Simulation summary

OH- and H-passivated Ge(100)-2×1 (one of each per dimer, OH lining one side of the row and H the other), O atom (bonded to 2 Ge of the surface) of reacted O3 (split into O (on Ge) and O2 (on Ge)), adsorbate coverage of 0.78 per nm² / HSE06 ΔSCF on r²SCAN+rVV10 geometries (remark: not checked against measurements; other products may be lower) / O 1s binding energy shift relative to O bonded to O in gas-phase O₃ -6.73 eV
lone Ca adatom on a suspended 1H-MoS₂ sheet, one layer thick, where the three S columns around one ring are vacant, where the atom settles on the sheet / r²SCAN+rVV10 / Bader effective charge of Ca, positive for electron loss 1.50 e / Hirshfeld spin population of Ca, N↑ − N↓ 0.00 μB / total magnetic moment 0.0 μB / minimum Ca–S separation 2.88 Å / minimum Ca–Mo separation 3.04 Å
the reaction CH3OH* → CH3O* + H* on Rh(111) precovered with 1.9 (MeCp) per nm², 1.57 nm² cell / harmonic transition-state theory on rev-vdW-DF2 (remark: this method missed its lab check on clean surfaces' barriers; any barrier to entering the layer is left out) / common logarithm of the reaction probability per surface collision from the gas phase at 300 °C, layer blocking not included -3.2
amorphous HfO2 between TaN(001) electrodes with 4.8 more O per nm², Ta atom (bonded to 4 N at 2.10 to 2.28 Å and 1 O at 2.16 Å; 2.3 Å from the defect's centre; in the electrode's outer plane) at an N vacancy (0.3 Å outside the electrode's outer plane) in a stack / LAK ΔSCF on r²SCAN geometries (remark: atoms' shifts narrowly missed their lab check; one small model of the interface; the stack has a lower, rebuilt form; includes a wider rearrangement of the stack; atoms move off their sites) / ΔEB(Ta 4f) relative to TaF₅ vapor (solid referred to the Fermi level, vapor to the vacuum level) -12.01 eV / EB(Ta 4f) − mean EB(Ta 4f, defect-free electrode interior) -0.23 eV